Q: What does r²SCAN give for a Ga atom (bonded to 4 O; 3.86 Å from the defect) at an O vacancy holding two H (charge +2; as one H on metal and a hydroxyl; the missing O was bonded to 1 In and 3 Ga; nearest metals Ga at 1.9 Å, Ga at 2.2 Å, Ga at 2.3 Å, In at 2.5 Å and Ga at 3.6 Å) in amorphous indium gallium oxide with an atomic In:Ga ratio of 1:5 (remark: not checked against measurements; a learned potential made the glass; without the cell's charged background, about 0.2 eV higher per unit of positive charge; with the core hole its sign may differ)?
A: The initial-state contribution to the Ga 1s binding energy shift from the average over Ga atoms in the defect-free film is 0.21 eV and the Ga 1s binding energy shift without final-state effects, relative to the same atom in the absence of the defect is 0.04 eV.

Task: estimate the r²SCAN result for a Ga atom (bonded to 4 O; 2.80 Å from the defect) at interstitial H (charge -1; as a hydroxyl; nearest metals In at 2.4 Å, In at 2.5 Å, Ga at 2.8 Å, In at 2.9 Å and In at 3.0 Å) in amorphous indium gallium oxide with an atomic In:Ga ratio of 1:1 (remark: not checked against measurements; a learned potential made the glass; it may ionize in a larger cell; metals trap two of the electrons, and in HSE06 such forms are almost never as stable as charge +1; includes a lasting rearrangement of the glass; without the cell's charged background, about 0.2 eV higher per unit of positive charge; with the core hole its sign may differ).
Answer: initial-state contribution to the Ga 1s binding energy shift from the average over Ga atoms in the defect-free film 0.12 eV and Ga 1s binding energy shift without final-state effects, relative to the same atom in the absence of the defect -0.07 eV

Q: What does r²SCAN give for a Ga atom (bonded to 5 O; 2.79 Å from the defect) at interstitial H (charge -1; as H on metal; nearest metals In at 1.9 Å, In at 1.9 Å, Ga at 2.8 Å, Ga at 2.8 Å and Zn at 3.2 Å) in amorphous form of InGaZnO4 (remark: not checked against measurements; a learned potential made the glass; usually not the lowest form at this charge; includes a lasting rearrangement of the glass; without the cell's charged background, about 0.2 eV higher per unit of positive charge; with the core hole its sign may differ)?
A: The initial-state contribution to the Ga 1s binding energy shift from the average over Ga atoms in the defect-free film is -0.41 eV and the Ga 1s binding energy shift without final-state effects, relative to the same atom in the absence of the defect is -0.16 eV.

Task: estimate the r²SCAN result for a Ga atom (bonded to 4 O; 2.56 Å from the defect) at an O vacancy (charge +2; the missing O was bonded to 1 In, 1 Ga and 2 Zn; nearest metals Zn at 2.1 Å, In at 2.5 Å, Ga at 2.6 Å, Zn at 2.7 Å and Zn at 3.5 Å) in amorphous InGaZnO_x (In/Ga/Zn molar ratio 4/2/3) (remark: not checked against measurements; a learned potential made the glass; includes a lasting rearrangement of the glass; without the cell's charged background, about 0.2 eV higher per unit of positive charge; with the core hole its sign may differ).
Answer: initial-state contribution to the Ga 1s binding energy shift from the average over Ga atoms in the defect-free film 0.25 eV and Ga 1s binding energy shift without final-state effects, relative to the same atom in the absence of the defect 0.29 eV

Task: estimate the r²SCAN result for a Ga atom (with a share of the trapped electrons; neighbours O at 1.92, 1.93 and 1.96 Å; nearest metal Ga at 2.58 Å; 1.51 Å from the defect) at an O vacancy (charge 0; the missing O was bonded to 2 Ga and 1 Zn; nearest metals Ga at 1.5 Å, Ga at 1.6 Å, Zn at 2.1 Å, Zn at 3.4 Å and Ga at 3.5 Å) in amorphous InGaZnO_x (In/Ga/Zn molar ratio 1/2/1) (remark: not checked against measurements; a learned potential made the glass; with the core hole its sign may differ).
Answer: initial-state contribution to the Ga 1s binding energy shift from the average over Ga atoms in the defect-free film 0.46 eV and Ga 1s binding energy shift without final-state effects, relative to the same atom in the absence of the defect 0.28 eV

Task: estimate the r²SCAN result for a Ga atom (bonded to 4 O; 3.71 Å from the defect) at an O vacancy (charge +2; the missing O was bonded to 3 Ga; nearest metals Ga at 2.0 Å, Ga at 2.1 Å, Ga at 2.7 Å, Ga at 3.0 Å and Ga at 3.0 Å) in amorphous form of Ga2O3 (remark: not checked against measurements; a learned potential made the glass; without the cell's charged background, about 0.2 eV higher per unit of positive charge; with the core hole its sign may differ).
Answer: initial-state contribution to the Ga 1s binding energy shift from the average over Ga atoms in the defect-free film 0.30 eV and Ga 1s binding energy shift without final-state effects, relative to the same atom in the absence of the defect 0.26 eV

Task: estimate the r²SCAN result for a Ga atom (bonded to 5 O; 2.63 Å from the defect) at interstitial H (charge -1; as a hydroxyl; nearest metals Ga at 2.5 Å, Ga at 2.6 Å, Ga at 2.6 Å, In at 2.9 Å and In at 2.9 Å) in amorphous InGaZnO_x (In/Ga/Zn molar ratio 2/3/1) (remark: not checked against measurements; a learned potential made the glass; it may ionize in a larger cell; metals trap two of the electrons, and in HSE06 such forms are almost never as stable as charge +1; without the cell's charged background, about 0.2 eV higher per unit of positive charge; with the core hole its sign may differ).
Answer: initial-state contribution to the Ga 1s binding energy shift from the average over Ga atoms in the defect-free film 0.36 eV and Ga 1s binding energy shift without final-state effects, relative to the same atom in the absence of the defect -0.06 eV

Q: What does r²SCAN give for a Ga atom (bonded to 5 O; 3.08 Å from the defect) at interstitial H (charge +1; as a hydroxyl; nearest metals Ga at 2.4 Å, In at 2.7 Å, In at 2.7 Å, Ga at 2.9 Å and Ga at 3.1 Å) in amorphous InGaZnO_x (In/Ga/Zn molar ratio 4/1/1) (remark: not checked against measurements; a learned potential made the glass; without the cell's charged background, about 0.2 eV higher per unit of positive charge; with the core hole its sign may differ)?
A: The initial-state contribution to the Ga 1s binding energy shift from the average over Ga atoms in the defect-free film is 0.13 eV and the Ga 1s binding energy shift without final-state effects, relative to the same atom in the absence of the defect is 0.05 eV.